Calculated properties

compound	system	theory	remark	result
elementary step HCOOH* + * → COOH* + H* on Co(0001)	-	r²SCAN+rVV10//rev-vdW-DF2	the same calculation in rev-vdW-DF2 missed its lab check; the barrier may be far too high, as the path may not begin at the reactant's lowest pose	ETS − EIS, with the adsorbed reactant as initial state 0.38 eV; apparent activation barrier, referenced to the gas-phase reactant -0.41 eV
rhombohedral perovskite LaAlO3	Sn atom occupying an Al lattice site (Sn_Al)	HSE06 + a hydrogenic model with r²SCAN's band mass	r2SCAN misplaces the host's 4f levels; the host's gap may be too narrow; this method missed its lab check	transition level ε(+/0) measured from the VBM 5.41 eV; transition level ε(+/0) measured down from the CBM 0.01 eV
C2H2 on the Si(100)-(2×1):Cl surface, one Cl on every dimer atom	coverage 0.85 per nm², reacted: C2H2Cl (with Cl from the surface, on Si)	rev-vdW-DF2//r²SCAN+rVV10	not checked against measurements; other products may be lower	reactive adsorption energy from the gas (negative if exothermic) -0.87 eV
CH3C(C)CH3(ads) → CH3C(C)CH2(ads) + H(ads) on Si-terminated Mo5Si3(110)	-	harmonic transition-state theory on rev-vdW-DF2	this method missed its lab check on barriers	log10 of the forward rate constant in s⁻¹ at 200 °C 3.9; log10 of the forward rate constant in s⁻¹ at 300 °C 5.5; log10 of the forward rate constant in s⁻¹ at 400 °C 6.7; log10 of the reverse rate constant in s⁻¹ at 300 °C, per site at unit coverages 4.4
free-standing (210) slab of antipolar orthorhombic (Pbca) Hf0.5Zr0.5O2 with 8 cation layers	orientation given in the axes of a 10.0 × 5.2 × 5.1 Å cell, Hf planes alternating with Zr planes, both faces clean	r²SCAN+rVV10	not checked against measurements	average Bader charge per cation in cation layer 7 from the higher-E_vac surface 2.65 e; average Bader charge per cation in cation layer 8 from the higher-E_vac surface 2.58 e
wurtzite ZnO	Li atom occupying a Zn lattice site (Li_Zn), overall spin moment 1 μB when the defect charge is 0, 0 μB when it is -1	DD-r²SCAN	this level is far from its measurements; from an extrapolated curve; such barriers missed their lab check, and real ones can be far lower	nonradiative electron capture barrier in the Marcus approximation, charge state 0 before capture 0.67 eV; classical barrier for hole capture at charge state -1 (configuration-coordinate diagram) 0.02 eV; hole capture barrier from Marcus theory (initial charge state -1) 0.04 eV
β-Si3N4(0001) surface with 6.0 NH2/nm² and 6.0 NH/nm²	reaction N-H* + SiHCl3 → N-SiCl3* + H2 (first ligand exchange), A_cell = 1.50 nm²	transition-state theory on r²SCAN+rVV10	this method missed its lab check on barriers	log10 of the gas-surface reaction rate per available site (s⁻¹) at a reactant partial pressure of 1 Torr and 100 °C -7.7; log10 of the gas-surface reaction rate per available site (s⁻¹) at a reactant partial pressure of 1 Torr and 200 °C -6.0; log10 of the gas-surface reaction rate per available site (s⁻¹) at a reactant partial pressure of 1 Torr and 300 °C -4.9; log10 of the gas-surface reaction rate per available site (s⁻¹) at a reactant partial pressure of 1 Torr and 400 °C -4.1; base-10 log of the elementary-step rate constant, in s⁻¹, from the adsorbed initial state at 100 °C -3.8; base-10 log of the elementary-step rate constant, in s⁻¹, from the adsorbed initial state at 200 °C -0.5
amorphous SiO2 with a surface OH density of 4.1 nm⁻²	etch step (*O)2Si(OH)2 + H2O(g) → (*O)Si(OH)3 + *OH (H2O breaking the Si-O back bond; once the site has reacted with 1 H2O), Si site with initial Si-O bond lengths of 1.61, 1.63, 1.63 and 1.63 Å, cleavage of the 1.63 Å bond, 1.45 nm² surface cell	transition-state theory on rev-vdW-DF2//r²SCAN+rVV10	r2SCAN+rVV10 missed its lab check on barriers; one patch of a glass that a learned potential made; one site of one small amorphous model; the surface is metastable, as it has a lower form	log10 of the forward rate per vacant site (s⁻¹) from the gas at a reactant partial pressure of 1 Torr and 250 °C -6.7; log10 of the forward rate per vacant site (s⁻¹) from the gas at a reactant partial pressure of 1 Torr and 600 °C -3.3; log base 10 of the per-second reaction rate constant of the adsorbed species at 25 °C -13.3; log base 10 of the per-second reaction rate constant of the adsorbed species at 250 °C -2.5; log base 10 of the per-second reaction rate constant of the adsorbed species at 600 °C 3.2
gaseous [ZnH(OiPr)]2	-	PBE0-D3(BJ)	-	electric dipole moment 0.09 D; HOMO level -7.60 eV; calculated H-L gap 7.37 eV; zero-point energy (ZPE) 550.4 kJ mol⁻¹; S° at T = 298 K 525 J/(mol K); strongest IR band position (harmonic) 1166 cm⁻¹
vacancy-compensated Al-doped HfO2 (monoclinic, P21/c) with 6.25% Al on cation sites and 1.56% vacancies on O sites	Hf30Al2O63 SQS supercell, one configuration, matched to the polar phase's (111) plane at -1% biaxial strain, own lowest-energy orientation	DFT (r2SCAN)	not checked against measurements; the monoclinic phase is strongly distorted	smallest of the three pseudocubic lattice parameters 5.036 Å; middle pseudocubic lattice parameter 5.131 Å; longest cell edge in the pseudocubic setting 5.353 Å
wurtzite AlN with B on 4.17% of the cation sites	(0001) film at -1% biaxial strain, one quasi-random Al46B2N48 cell	r²SCAN+rVV10	-	density 3.343 g cm⁻³; effective polar optical phonon frequency in the plane normal to c 693 cm⁻¹; effective polar phonon frequency (∥ c) 637 cm⁻¹
Rh-terminated CsCl-type RhAl(100) with a flat, clean surface	primitive surface cell	PBEsol + Boltzmann transport	the same calculation in r2SCAN missed its lab check on pure metals	diffuse scattering fraction 1 - p (0 for specular scattering) 0.021; thickness-normalized surface resistivity contribution, Δρ·t per surface, thick film 0.87 μΩ cm nm; pre-relaxation diffuseness 1 - p of electron scattering (0 if perfectly specular) 0.023; thickness-normalised excess resistivity Δρ·d for one surface of a thick film, 100% diffuse scattering 41.00 μΩ cm nm